Simulation summary

gas-phase dissociative ionization e⁻ + SnH2(OMe) → SnH2 + OCH3⁺ (rearranged) + 2 e⁻; B2GP-PLYP-D3(BJ)//ωB97X-D3(BJ) (remark: not checked against measurements); thermochemical threshold Eth(0 K) 9.36 eV
3C-SiC:Bi (F-43m, 0.926% of C sites, [Bi] = 4.5×10²⁰ cm⁻³), periodic charge-neutral doping, pristine r2SCAN lattice constants, SOC not included; r2SCAN (remark: not checked against measurements); free electrons per dopant 1
monoclinic ZrO2 (space group P21/c), F on O's site next to interstitial H, charge +1, spin 1/2, on the O site with 3 Zr at a mean 2.09 Å, about C1 symmetry, nucleus: O with 4 Zr at 2.17 to 2.25 Å, 2.21 Å from the atom with the most spin; HSE06 (remark: this charge is never the stable one); isotropic hyperfine parameter a for ¹⁷O -0.78 MHz; anisotropic ¹⁷O hyperfine coupling constant b (A∥ = a + 2b) -3.17 MHz; e²qQ/h for ¹⁷O -0.83 MHz; quadrupolar asymmetry parameter ηQ 0.47; integrated spin magnetization in the atom's Voronoi volume 0.042 electrons; atomic p spin population ρp (PAW sphere) 0.007 electrons
LaMgRh (space group Pnma), r2SCAN structure, axes b < a < c; r2SCAN; specific Sharvin conductance, (001) plane 0.197 ×10¹⁵ S/m²; specific Sharvin conductance, (100) plane 0.259 ×10¹⁵ S/m²; specific Sharvin conductance, (010) plane 0.341 ×10¹⁵ S/m²; specific Sharvin conductance, (110) plane 0.324 ×10¹⁵ S/m²; specific Sharvin conductance, (101) plane 0.256 ×10¹⁵ S/m²; specific Sharvin conductance, (011) plane 0.338 ×10¹⁵ S/m²
Cu(111) (clean surface), reaction Hf(NEtMe)4 → C12H31HfN4* + H* (by C-H scission; Hf(NEtMe)4 = tetrakis(ethylmethylamido)hafnium) at a full inhibitor layer of butanethiol (bound by BuSH → C4H9S* + ½ H2; 6.1 per nm²), less one molecule per cell,, lateral cell area 1.48 nm², under 10 Pa of gas; transition-state theory on rev-vdW-DF2//r²SCAN+rVV10 (remark: not checked against measurements; a surface atom is drawn up, over an unknown barrier; an unconfirmed saddle; assumes that the H is carried off; with estimated vibrations); log10(r_net / s⁻¹) per site at 150 °C, competing reactions neglected -25.3; log10(r_net / s⁻¹) per site at 250 °C, competing reactions neglected -21.3; log10(r_net / s⁻¹) per site at 350 °C, competing reactions neglected -18.5
amorphous SiO2 between Mo(110) electrodes with 1.8 more O per nm², O atom (bonded to 1 Si at 1.65 Å and 3 Mo at 2.17 to 2.44 Å; 1.5 Å into the amorphous SiO2 from the electrode's outer plane) in a stack; LAK ΔSCF on r²SCAN geometries (remark: atoms' shifts narrowly missed their lab check; one small model of the interface; the stack has a lower, rebuilt form; the shift's zero is unsure by a few tenths of an eV); O 1s core-level shift with respect to the mean binding energy in a-SiO2 3–5.5 Å from the metal -0.85 eV
dissociative ionization of gas-phase SbOF by electron impact to give SbO⁺ + F + 2e⁻; r²SCAN-D4//ωB97X-D3(BJ) (remark: not checked against measurements); thermochemical threshold Eth(0 K) 12.91 eV
rupture of the Si–N bond of SiF3-NHSiH3 (a molecular model of silicon nitride) by the HF2⁻ anion together with the NH4⁺ cation in water, explicit solvation by 3 extra waters, 1 molar etchant in preassociated form, associative channel; ωB97M-V/SMD//B3LYP-D4 (remark: this method missed its lab check; rough, as its top isn't a saddle; ωB97M-V's Si-N barriers are far below those from measured etch rates); Gibbs free energy of activation ΔG‡ at 25 °C for the greatest climb from the reactants or any previously reached minimum 34.1 kJ/mol; common logarithm of the transition-state theory (TST) rate per bond per second with 1 molar pre-associated etchant at 25 °C 6.8
aqueous cleavage of the Si-C bond of Si(OH)2-CH2 in the ring Si(OH)2CH2(SiH2CH2)2 (a cluster model of SiC or SiCO) by F⁻, 3 added explicit waters, c(etchant) = 1 mol/L, along the associative path; r²SCAN-D4/SMD//B3LYP-D4 (remark: this method missed its lab check); Gibbs free energy of activation ΔG‡ at 25 °C for the greatest climb from the reactants or any previously reached minimum 136.9 kJ/mol; log10 of the Eyring rate constant per bond (s⁻¹) at 25 °C and 1 M etchant -11.2
bare W(110) slab, O atom (bonded to 3 W of the surface) of reacted acetic acid (split into C2H4O (on W) and O (on W)), coverage 0.88 × 10¹⁴ cm⁻²; r²SCAN ΔSCF on r²SCAN+rVV10 geometries (remark: not checked against measurements; other products may be lower); O 1s XPS chemical shift referenced to O bonded to C in the free AcOH molecule after addition of the adsorbate-free surface's work function -2.81 eV; O 1s XPS shift due to initial-state effects, relative to C-bound O in AcOH vapor, after adding the work function of the surface without adsorbate 1.72 eV; core-hole screening part of the O 1s CLS relative to O bonded to C in an isolated AcOH molecule, with the pre-adsorption surface work function added to the binding energy -4.53 eV
[Ge(OH)(H2O)3]+ in water, seesaw-shaped, spin multiplicity 1; ωB97M-V/SMD//B3LYP-D4 with no outer waters; HOMO eigenvalue -9.750 eV; LUMO energy level (E_LUMO, potentially a diffuse state) 0.755 eV; continuum solvation free energy ΔG_solv -323.6 kJ/mol; dipole moment relative to the centre of mass 8.30 D
gaseous BaS, name: barium monosulfide; binary-encounter-Bethe (BEB) theory on Hartree-Fock orbitals with an ωB97M-V threshold (remark: not checked against measurements; too low, as an outer core shell is left out); Maxwellian-averaged ionization rate coefficient at an electron temperature of 2 eV 5.8e-15 m³/s; Maxwellian-averaged ionization rate coefficient at an electron temperature of 3 eV 2.2e-14 m³/s; Maxwellian-averaged ionization rate coefficient at an electron temperature of 5 eV 7.2e-14 m³/s; Maxwellian-averaged ionization rate coefficient at an electron temperature of 10 eV 2e-13 m³/s
gas-phase dissociative electron attachment e⁻ + Sb(NMe2)3 → Sb(NMe2)2⁻ + NMe2; r²SCAN-D4//ωB97X-D3(BJ) (remark: not checked against measurements); thermochemical threshold Eth(0 K) 1.08 eV
monoclinic cobalt monogermanide (space group C2/m), structure optimized with r2SCAN, axes chosen so that a > c > b; PBEsol; average Fermi velocity 4.49 ×10⁵ m/s
hydroxylated (101) surface of α-cristobalite SiO2, 4.9 OH nm⁻², all single silanols, reaction O-SiH2(NEt2)* → O-SiH3* + EtN=CHMe (β-hydride elimination; following O-H* + SiH2(NEt2)2 → O-SiH2(NEt2)* + HNEt2; the grafted Si is bonded to one O of the surface), surface cell area 1.63 nm²; ωB97M-V//r²SCAN+rVV10 (remark: not checked against measurements; a lower path may exist); activation energy barrier (Ea) 2.90 eV; Eb,rev referenced to the adsorbed products 1.50 eV
the gas-phase dissociative electron attachment e⁻ + Te(tBu) → Te + tBu⁻; r²SCAN-D4//ωB97X-D3(BJ) (remark: not checked against measurements); thermochemical threshold Eth(0 K) 2.04 eV
GeH(GeH3)(OH)-H + CH3CO3H reaction (Ge–H oxidation in water, Ge cluster model), single-step oxidation in 1 M etchant, 3 extra water molecules treated explicitly; ωB97M-V/SMD//B3LYP-D4 (remark: this method missed its lab check; B3LYP-D4 and ωB97M-V disagree, so the saddle may be misplaced; probably too high, as this functional overestimates saddles with a long O-O bond; ωB97M-V's barriers for Ge and SiGe are far above those from measured etch rates); gas-phase electronic contribution to the activation free energy at 25 °C 70.5 kJ/mol; ΔΔG‡_solv (continuum model, 25 °C) 6.5 kJ/mol; zero-point component ΔE_ZPE of the Gibbs activation energy at 25 °C -2.2 kJ/mol; thermal enthalpy component of the free energy barrier at 25 °C 1.4 kJ/mol; −TΔS‡ at 25 °C 48.0 kJ/mol
bare Ru(0001), reaction AlMe3 → C3H8Al* + H* (by C-H scission; AlMe3 = trimethylaluminium) at a full inhibitor layer of acetic acid (bound by AcOH → C2H3O2* + ½ H2; 7.6 per nm²), 1.57 nm² cell, gas at 10 Pa; transition-state theory on optB88-vdW//r²SCAN+rVV10 (remark: not checked against measurements; from a constrained structure, not a true saddle; the final products' energy is unknown; the inhibitors move aside, over an unknown barrier; with estimated vibrations); log10(r_net / s⁻¹) per site at 150 °C, competing reactions neglected -30.8; log10(r_net / s⁻¹) per site at 250 °C, competing reactions neglected -25.2; log10(r_net / s⁻¹) per site at 350 °C, competing reactions neglected -21.3
dissociation step *CHNCH → *HCN + *CH on the (110) facet of CoAl terminated by both Al and Co; rev-vdW-DF2 (remark: not checked against measurements); energy change of the surface reaction, each species adsorbed on its own -1.31 eV
bare NiSi(010), in the setting Pnma, whose b is the shortest axis, surface Ni atom (bonded to 4 Si, and to Mg of the adsorbate; level with the adsorbate-free surface's top heavy atom) beside reacted MgCp2 (split into C5H5Mg (on Ni) and C5H5 (on Ni and Si)), coverage 0.89 per nm²; PBEsol ΔSCF on r²SCAN+rVV10 geometries (remark: its lab check passed, but had no case like this; the thin slab distorts; the surface is metastable, as it has a lower form; other products may be lower); ΔEB(Ni 2p3/2) relative to the substrate line -0.63 eV
Pca21-phase Hf0.5Zr0.5O2 doped with 6.25% Gd and 6.25% Ga (cation-site basis) and containing 3.12% compensating O vacancies (O-site basis), zero external stress, single Hf14Zr14Gd2Ga2O62 SQS cell, concerted ferroelectric switching by O migration across the cation layers via Pbcm; HSE06 on r²SCAN+rVV10 geometries (remark: not checked against measurements; includes an atom's hop to another site); polarisation switching barrier 186.3 meV per formula unit
baddeleyite-type hafnium oxide, F incorporated on the O sublattice, O site in a shell of 3 Hf, mean radius 2.08 Å, charge states +1 and 0 with net moments of 0 μB and 1 μB respectively; DD-r²SCAN; ε(1+/0) − Ev 6.05 eV; Ec − ε(1+/0) 0.53 eV
solid CH8BN (SMILES [BH3-][NH2+]C), Pnma molecular crystal, 4 f.u. per primitive cell; rev-vdW-DF2 (remark: this method missed its lab check on differences between like compounds); ΔE_ZPE (gas minus crystal) -5.3 kJ/mol
Si DB with Si_2O backbonding near the interface of Al2O3/SiO2/Si(001), 0.5 Å into the Si from interface 4, the lower (001) face of Si against SiO2, Fermi level at the VBM of Si, against H2 molecules; HSE06 (remark: one site in one model; not checked against measurements); formation energy of the charge state +1 defect from the hydrogen-passivated site 0.84 eV; formation energy of the charge state 0 defect from the hydrogen-passivated site 1.27 eV; formation energy of the charge state -1 defect from the hydrogen-passivated site 2.56 eV
amorphous TiO2 film surface with an areal OH density of 4.1/nm², reaction C4H9S* + H2 → BuSH + H* at a full inhibitor layer of butanethiol (bound by BuSH + OH* → C4H9S* + H2O; 2.7 per nm²), lateral cell area 1.46 nm², under 10 Pa of gas; transition-state theory on ωB97M-V//r²SCAN+rVV10 (remark: r2SCAN+rVV10 missed its lab check on layers' densities and losses; one patch of a glass that a learned potential made; the loss may only thin the layer); log10(r_net / s⁻¹) per site at 150 °C, competing reactions neglected -11.3; log10(r_net / s⁻¹) per site at 250 °C, competing reactions neglected -7.7; log10(r_net / s⁻¹) per site at 350 °C, competing reactions neglected -5.5; log10(r_net / s⁻¹) per site at 450 °C, competing reactions neglected -4.2
wurtzite aluminum nitride, missing Al atom, charge -1, spin 1, about Cs symmetry, nucleus: N with 3 Al at 1.79 to 1.82 Å, 3.37 Å from the atom with the most spin, mean of 2 alike; PBEsol on HSE06 geometries (remark: the sign means little, as η is near 1); ¹⁴N nuclear quadrupole coupling constant -0.64 MHz
gas-phase reaction InF3(NHMe2) → InF3 + HNMe2; ωB97M(2)//PBE0-D3(BJ) (remark: this method missed its lab check); ΔH_diss(298 K) of the bond 162.1 kJ/mol
(Y, Sc)-codoped Hf0.5Zr0.5O2 in the antipolar Pbca structure (3.12% and 3.12% cation substitution, respectively, with compensating vacancies at 1.56% of O sites), zero stress, one Hf15Zr15YScO63 special quasirandom structure (SQS); HSE06 on r²SCAN+rVV10 geometries (remark: not checked against measurements); calculated E_gap (counting any defect levels) 5.14 eV
uncharged aqueous species [TiF4(H2O)2], geometry: octahedral, multiplicity: 1; B3LYP-D4/C-PCM with no outer waters; O–H bond length for the most positively charged H 0.972 Å; zero-point vibrational energy 151.1 kJ/mol; CN(Ti) 6
Ni12P7Y2 (space group P-6), structure optimized with r2SCAN; HSE06 + Boltzmann transport with a constant mean free path (remark: not checked against measurements); transverse Lorentz-force magnetoresistance Δρ/ρ (mean over three axes, B × MFP = 100 T nm) 1.6 %; transverse Lorentz-force magnetoresistance Δρ/ρ (mean over three axes, B × MFP = 1000 T nm) 60 %; orbital Δρ∥/ρ0 averaged over three axes at Bℓ = 100 T·nm 0.88 %; orbital Δρ∥/ρ0 averaged over three axes at Bℓ = 1000 T·nm 20 %
the reaction AlH(CH3)2Cl* + NiCl* → AlH(CH3)Cl* + Ni(CH3)Cl* on Al/Ni-terminated NiAl(110); optB88-vdW//rev-vdW-DF2 (remark: the same calculation in rev-vdW-DF2 missed its lab check; the path may rise further; only an estimate, as no saddle converged); reaction barrier referenced to the separately adsorbed reactants 0.43 eV
3C-silicon carbide, H incorporated on the C sublattice, 1E20 defects/cm3 of charge +1, H shifted off its lattice site (interstitial-like, adjacent vacancy), phonon scattering by carriers not included; PBEsol (partly with r²SCAN force constants) + T-matrix and Boltzmann transport (remark: the same calculation in r2SCAN missed its lab check on dopants that give free carriers; the defect's scattering is probably a little low; may not be converged in the phonon mesh; from a small supercell, whose images affect the defect strongly); LTC at 300 K with the defect modelled solely by changes in interatomic force constants 163 W m⁻¹ K⁻¹